Computed values

InGa2Al2As5 (R3m), (11-20) surface plane, 4.1 Å thick film; PBE; electron affinity 3.64 eV